DFT results

[B2GP-PLYP-D3(BJ)//ωB97X-D3(BJ)] gaseous RuO2I2, name: diiododioxoruthenium (remark: not checked against measurements; the double hybrid and the other functionals disagree; spin-contaminated): vertical ionization energy = 10.21 eV
[vdW-DF2] N₂O on a (2×1)-O overlayer at threefold hollows on Mo(110), θ_O = 1/2 ML, coverage 0.89 per nm², intact (remark: at best metastable, as a reacted form is lower in r2SCAN+rVV10): shortest bond from adsorbate N to surface Mo = 2.10 Å
[r²SCAN ΔSCF] amorphous InGaZnO₄, metal with a share of the trapped electrons at an O vacancy holding one H (charge -1; with two electrons trapped on metals) (remark: not checked against measurements; a learned potential made the glass; without the cell's charged background, about 0.2 eV higher per unit of positive charge; some sites may ionize in a larger cell; some sites aren't minima in HSE06; some sites include a lasting rearrangement of the glass; most sites are probably less stable than at charge +1): core-level In 3d binding-energy shift (relative to its element's mean in the defect-free film, mean over the 11 sites where it's bonded to 3 O) = -0.22 eV, core-level In 3d binding-energy shift (relative to its element's mean in the defect-free film, mean over the 16 sites where it's bonded to 4 O) = -0.51 eV, core-level In 3d binding-energy shift (relative to its element's mean in the defect-free film, mean over the 5 sites where it's bonded to 5 O) = -0.42 eV
[r²SCAN+rVV10] vacancy-compensated Gd-doped ZrO₂ in the antipolar Pbca structure, 6.25% Gd on cation sites, 1.56% V_O on O sites, clamped to the polar phase's (001) plane at +3% biaxial strain, in its own lowest orientation, one quasi-random Zr30Gd2O63 cell (remark: not checked against measurements): shortest edge of the pseudocubic cell = 4.931 Å, middle edge of the pseudocubic cell = 5.240 Å, longest edge of the pseudocubic cell = 5.435 Å
[r²SCAN+rVV10] free-standing (011) slab of polar orthorhombic (Pca21) Hf₀.₅Zr₀.₅O₂ with 8 cation layers, polar axis c, Hf and Zr in alternate planes, with 1 × (OH⁻ added on the positive face and H⁺ added on the negative face) per 37 Å² cell (remark: not checked against measurements): mean bond length in cation layer 1 (counted from the polarization's positive face) = 2.083 Å, mean bond length in cation layer 2 (counted from the polarization's positive face) = 2.134 Å, mean bond length in cation layer 3 (counted from the polarization's positive face) = 2.143 Å, mean bond length in cation layer 4 (counted from the polarization's positive face) = 2.140 Å, mean bond length in cation layer 5 (counted from the polarization's positive face) = 2.139 Å, mean bond length in cation layer 6 (counted from the polarization's positive face) = 2.137 Å
[HSE06 (partly with r²SCAN force constants) + T-matrix] diamond-cubic Ge (space group Fd-3m), Au on Ge's site, charge -1 (remark: not checked against measurements; rough, as its electronic state depends on the k-points; the force constants are rough): resonant phonon-scattering frequency = 1.4 THz
[HSE06-D3//r²SCAN+rVV10] W(CO)6 adsorbed on α-cristobalite SiO2(101) with 2.4 OSiMe3 and 2.4 OH per nm², coverage 0.61 per nm², intact (remark: not checked against measurements; one of several forms of this termination): adsorption energy (negative if bound) = -0.57 eV
[DFT-r2SCAN] titanium silicide TiSi₂ (space group Fddd), Fe on the Ti site (Fe_Ti) (remark: not checked against measurements): solution energy (against bulk Fe and bulk Ti) = 2.03 eV